Calculated properties

Q: What does HSE06 with spin-orbit coupling where it matters, averaged at 300 K, over all directions give for Hg3BeSe4 (I-42m)?
A: The ⟨mh*⟩ (HSE06) is 0.60 m_0.

Q: What does HSE06 with spin-orbit coupling where it matters, averaged at 300 K, over all directions give for MgSrSbF (R-3m)?
A: The ⟨mh*⟩ (HSE06) is 0.47 m_0.

Task: estimate the HSE06 with spin-orbit coupling where it matters, averaged at 300 K, over all directions result for Al₂Be₃ZnAg₂Te₈ (P1) (carriers: holes).
Answer: ⟨mh*⟩ (HSE06) 0.47 m_0

Task: estimate the HSE06 with spin-orbit coupling where it matters, averaged at 300 K, over all directions result for BeZnMg₃Te₅ (P1) (carriers: holes).
Answer: ⟨mh*⟩ (HSE06) 0.68 m_0

Q: What does HSE06 with spin-orbit coupling where it matters, averaged at 300 K, over all directions give for Al₆Ag₂AsP₃S₄ (Pmc2₁)?
A: The ⟨mh*⟩ (HSE06) is 0.65 m_0.

Task: estimate the HSE06 with spin-orbit coupling where it matters, averaged at 300 K, over all directions result for MgSrSbCl (R-3m).
Answer: ⟨mh*⟩ (HSE06) 0.50 m_0

Task: estimate the HSE06 with spin-orbit coupling where it matters, averaged at 300 K, over all directions result for Be₄Mg₃Te₇ (C2).
Answer: ⟨mh*⟩ (HSE06) 0.59 m_0

Q: What does HSE06 with spin-orbit coupling where it matters, averaged at 300 K, over all directions give for defect chalcopyrite Al₂CdTe₄ (I-4)?
A: The ⟨mh*⟩ (HSE06) is 0.69 m_0.

Q: What does HSE06 with spin-orbit coupling where it matters, averaged at 300 K, over all directions give for Be₂SeS (P6₃mc)?
A: The ⟨mh*⟩ (HSE06) is 0.50 m_0.

Q: What does HSE06 with spin-orbit coupling where it matters, averaged at 300 K, over all directions give for BeZnS₂ (I-42d)?
A: The ⟨mh*⟩ (HSE06) is 0.83 m_0.

Task: estimate the HSE06 with spin-orbit coupling where it matters, averaged at 300 K, over all directions result for MgCu₂SiSe₃S (Pmn2₁) (carriers: holes).
Answer: ⟨mh*⟩ (HSE06) 0.88 m_0

Q: What does HSE06 with spin-orbit coupling where it matters, averaged at 300 K, over all directions give for In₇Te₁₀ (R32)?
A: The ⟨mh*⟩ (HSE06) is 1.85 m_0.

Q: What does HSE06 with spin-orbit coupling where it matters, averaged at 300 K, over all directions give for AlBeAgSe₃ (P2₁) (carriers: holes)?
A: The ⟨mh*⟩ (HSE06) is 1.10 m_0.

Q: What does HSE06 with spin-orbit coupling where it matters, averaged at 300 K, over all directions give for B3 beryllium telluride?
A: The ⟨mh*⟩ (HSE06) is 0.37 m_0.

Task: estimate the HSE06 with spin-orbit coupling where it matters, averaged at 300 K, over all directions result for Pb₄Ca₂SrS₇ (P1).
Answer: ⟨mh*⟩ (HSE06) 0.57 m_0

Q: What does HSE06 with spin-orbit coupling where it matters, averaged at 300 K, over all directions give for Be₂ZnMgSe₄ (I-4)?
A: The ⟨mh*⟩ (HSE06) is 0.74 m_0.